First-principles data

* gas-phase dissociative electron attachment e⁻ + Ti(NEt2)2 → Ti(NEt2)⁻ + NEt2: PBE0-D3(BJ)//ωB97X-D3(BJ) (remark: not checked against measurements) thermodynamic energy threshold E_thr at 0 K 2.90 eV